Task: estimate the DFT-r2SCAN result for Ti2TaWMo2Co2 [Pmm2] (1 + 1 superlattice) (remark: doubtful).
Answer: atomic volume 15.0 Å³ per atom

Task: estimate the PET-OMat-S (machine-learned potential) result for orthorhombic Cr2InY2 [Cmmm] (remark: doubtful: it relaxed to a cell whose proportions differ from the given one's by over 8%).
Answer: E_form 0.06 eV/atom

Q: What does DFT-HSE06 give for CuNiZn2Ge [P2/c] (2 + 2 superlattice)?
A: The atomic volume is 14.2 Å³ per atom.

Q: What does DFT-PBEsol give for anti-CdI2-type OTi2?
A: The atomic volume is 11.9 Å³ per atom.

Q: What does SevenNet-0 (machine-learned potential) give for rhombohedral CuGa2Hf4Zn [R-3m]?
A: The single-crystal elastic constant C44 is 8.27 GPa, the highest phonon frequency at q = 0 for the cell used in the calculation is 141.4 cm^-1, the ν_VRH is 0.465, the polycrystalline P-wave velocity is 3.437 km s⁻¹, the S-wave velocity of the polycrystalline material is 0.882 km s⁻¹ and the Θ_D (elastic) is 114.8 K.

Q: What does TASK give for monoclinic MgN3SbZn [Cm] (1/1 superlattice)?
A: The average electron effective mass is 0.20 m0.

Task: estimate the DFT-r2SCAN result for monoclinic CoHf2Pt [P21/m].
Answer: atomic volume 17.1 Å³ per atom

Task: estimate the PET-OMat-S (machine-learned potential) result for triclinic AlGe2Ni2Si [P1].
Answer: E_form -0.34 eV/atom

Task: estimate the PBEsol+DMFT result for tetragonal BiCoIn2La [P4/mmm].
Answer: theoretical E_gap 0.00 eV

Q: What does DFT-PBEsol give for TaNbCr3Co [P2/c] (2 + 2 superlattice)?
A: The mean Nb–neighbor distance (16 nearest neighbors) is 2.856 angstrom and the mean Ta–neighbor distance (16 nearest neighbors) is 2.852 angstrom.

Q: What does DFT-HSE06 give for tetragonal NbTaTl2Zn4 [P4/mmm] (1/1 superlattice)?
A: The theoretical E_gap is 0.00 eV.

Q: What does rMS-RPBEl give for Rb2TiCl5 [P4/mmm] (remark: doubtful: it includes the strain energy of another functional's geometry)?
A: The E_form is -1.77 eV/atom.

Task: estimate the DFT-r2SCAN result for orthorhombic CCoIrMgRu [Pmmm] (3/3 superlattice).
Answer: density of states within about 0.4 eV of the Fermi energy 0.659 states/eV per atom

Task: estimate the DFT-PBEsol result for MnFeIr4Co2 [Pmmm] (2 + 2 superlattice) (remark: not the ground state; doubtful).
Answer: mean Fe–neighbor distance (12 nearest neighbors) 2.597 angstrom

Task: estimate the MACE-MPA-0 (machine-learned potential) result for hexagonal Al2AuKO4 [P-6m2] (1/1 superlattice).
Answer: highest phonon frequency at q = 0 for the cell used in the calculation 641.2 cm^-1

Task: estimate the PBEsol+D3 result for Ag2AlGaO4 [P-6m2] (2 + 2 superlattice).
Answer: theoretical E_gap 0.98 eV

Task: estimate the DFT-PBEsol result for tetragonal Ni2Ta [I4/mmm].
Answer: E_form -0.35 eV/atom

Q: What does BEEF-vdW give for orthorhombic Co2GeSiZr [Cmmm] (1/1 superlattice)?
A: The density of states within about 0.4 eV of the Fermi energy is 0.657 states/eV per atom.

Q: What does DFT (LDA) give for orthorhombic Co3Mo4Nb2Ru3 [Pmm2] (1/1 superlattice)?
A: The theoretical E_gap is 0.00 eV.

Task: estimate the r2SCAN+SOC result for Sc4Au2TlCd [P4/mmm] (1 + 1 superlattice).
Answer: E_form -0.64 eV/atom

Q: What does BLYP give for trigonal NaS2Ti [P-3m1]?
A: The density of states within about 0.4 eV of the Fermi energy is 0.590 states/eV per atom.

Q: What does MVS give for rhombohedral C2Hf4SeTe [R3m] (1/1 superlattice)?
A: The density of states within about 0.4 eV of the Fermi energy is 0.161 states/eV per atom.

Task: estimate the r2SCAN+SOC result for orthorhombic CuIrTi2Zr2 [Pmm2] (2/2 superlattice).
Answer: density of states within about 0.4 eV of the Fermi energy 0.754 states/eV per atom

Q: What does MACE-MPA-0 (machine-learned potential) give for LaGaSe2 [Pmn21]?
A: The atomic volume is 25.3 Å³ per atom.